Simulation summary

Crystal; Symmetry; System; Functional; Magnetic moment [Bohr magnetons per atom]
manganese phosphide (MnP); Pnma, #62; (001) slab, 5.8 Å thick; DFT-r2SCAN; 1.39